Calculated properties

At the r2SCAN level, an isolated 1.76 nm thick (11-20) slab of Ru [#194] (13 atomic layers) (remark: magnetic here, unlike the bulk, perhaps spuriously; functionals differ widely on its moments) shows a density of states at the Fermi level of 0.929 states/(eV atom). According to PBEsol, wurtzite-type Al0.67Sc0.33N containing 2.08 at.% substitutional arsenic on an anion basis (stress-free, one quasi-random Al32Sc16N47As cell) (remark: the same calculation in r2SCAN+rVV10 missed its lab check) has an optical permittivity perpendicular to c of 5.56 and an optical permittivity along c of 5.94. At the HSE06 on r2SCAN geometries level, an In atom (bonded to 5 O; to 6 O without the defect; 2.97 Å from the defect) at an O vacancy (charge +2; the missing O was bonded to 2 In, 1 Ga and 1 Zn; nearest metals In at 2.3 Å, Zn at 2.5 Å, In at 3.0 Å, Ga at 3.3 Å and Ga at 3.4 Å) in non-crystalline InGaZnO4 formed by cooling at 270 kelvin per picosecond (remark: such values missed their lab check, which had only other elements; a learned potential made the glass; includes a lasting rearrangement of the glass) shows a quadrupole coupling C_Q of ¹¹⁵In of -142 MHz. At the r2SCAN level, the P_{Si}-F_{O} associate in α-quartz O2Si [#154] (charge 0) (remark: such values missed their lab check) shows an initial-state O 1s binding-energy shift from the perfect crystal (one atom 4.0 Å from the defect's centre, the lower in value of 2 sorts there) of -0.06 eV, an initial-state O 1s binding-energy shift from the perfect crystal (one atom 4.0 Å from the defect's centre, the higher in value of 2 sorts there) of 0.06 eV, an initial-state O 1s binding-energy shift from the perfect crystal (one atom 4.4 Å from the defect's centre) of -0.03 eV, an initial-state O 1s binding-energy shift from the perfect crystal (one atom 4.5 Å from the defect's centre) of -0.01 eV, an initial-state Si 2p binding-energy shift from the perfect crystal (one atom 4.9 Å from the defect's centre) of -0.10 eV and an initial-state O 1s binding-energy shift from the perfect crystal (one atom 6.6 Å from the defect's centre) of -0.09 eV. According to transition-state theory on HSE06-D3(BJ)//r2SCAN+rVV10, the reaction OH* + triazole → C2H2N3* + H2O (triazole = 1,2,4-triazole) on amorphous Al2O3 with 7.2 OH per nm² (1.11 nm² cell, gas at 10 Pa) (remark: r2SCAN+rVV10 missed its lab check on sticking probabilities; a lower path may exist; one patch of a glass that a learned potential made; other bonds change too; the slab has a lower form) has a log10 of the reverse rate constant in s⁻¹ (250 °C) of 11.6 and a log10 of the reaction probability per collision (250 °C) of -2.1. At the r2SCAN level, Mg at the Σ17 (410)[001] symmetric tilt grain boundary in fcc Cu (substituting for Cu, 3.79 solute atoms per nm²) shows a shortest Mg-Cu distance of 2.67 Å, a Bader charge of the Mg solute of 1.60 e and an expansion normal to the boundary, relative to the clean one of 0.13 Å. At the r2SCAN-D4//PBE0-D3(BJ) level, the gas-phase reaction Mo(Me-amd)3 + H2 → MoH(Me-amd)2 + HMe-amd (Me-amd: N,N'-dimethylacetamidinato) (remark: not checked against measurements) shows a reaction enthalpy at 298 K of 138.0 kJ/mol. According to r2SCAN+rVV10//rev-vdW-DF2, NH3 on the (110) surface of molybdenum precovered with 8.0 oxygen atoms per nm² (1.12 nm² cell) (remark: the same calculation in rev-vdW-DF2 missed its lab check on clean surfaces) has an adsorption energy (negative if bound) of -1.24 eV and a change in adsorption energy from the clean surface (positive if weaker) of -0.03 eV.